Mg3Pt12Sn (space group P4/mmm)
functional: r²SCAN
cell volume per atom: 15.4 Å³/atom

IrF4 (space group Fdd2)
functional: GW (G0W0 from r²SCAN+U)
calculated minimum direct energy gap: 3.72 eV
magnitude of the valence-band-edge exchange splitting: 0.25 eV
absolute energy difference between the majority- and minority-spin CBMs: 1.84 eV
quasiparticle residue at the top of the valence band: 0.77
quasiparticle residue at the bottom of the conduction band: 0.78

Ti2W (space group P21/m)
functional: r²SCAN
Ti 3d orbital occupancy per atom: 2.9
E_F-referenced center of mass of the occupied Ti 3d partial DOS: -1.26 eV
W 5d orbital occupancy per atom: 5.1
E_F-referenced center of mass of the occupied W 5d partial DOS: -2.06 eV

SrPuBr6 (space group R-3)
functional: r²SCAN+U
μ_0M_s: 0.16 T

VPd4Pt3 (space group Immm)
functional: r²SCAN
maximum spin moment within an atomic sphere: 1.34 Bohr magnetons

PaZrBr5 (space group P21/m)
functional: r²SCAN+rVV10
nearest-neighbour Zr–Br distance: 2.72 Å
nearest-neighbour Pa–Br distance: 2.94 Å

K3BiZn2O6 (space group C2/m)
functional: r²SCAN
nearest-neighbour Bi–O distance: 2.13 Å
nearest-neighbour Zn–O distance: 2.16 Å
nearest-neighbour K–O distance: 2.67 Å

Cs2FeCrS4 (space group Fddd)
functional: r²SCAN+rVV10
S 3p orbital occupancy per atom: 4.8
centroid of the occupied S 3p PDOS (E_VBM = 0): -2.97 eV

V2RhPd3 (space group Pmm2)
functional: r²SCAN
elastic modulus c44: 119 GPa
elastic modulus c55: 45.4 GPa
elastic modulus c66: 117 GPa

NaScB14 (space group Imma)
functional: r²SCAN
m_e* along a: 0.23 mₑ
electron effective mass along the b axis: 0.39 mₑ
conduction-band effective mass along c: 0.79 mₑ

Hf2NiCu3Al2 (space group P3m1)
functional: r²SCAN
nearest-neighbour Ni–Al distance: 2.47 Å
nearest-neighbour Cu–Al distance: 2.49 Å
nearest-neighbour Hf–Ni distance: 2.59 Å
nearest-neighbour Hf–Cu distance: 2.63 Å

EuPtIn (space group Pnma)
functional: r²SCAN
elastic modulus c44: 42.6 GPa
elastic modulus c55: 26.5 GPa
elastic modulus c66: 26.8 GPa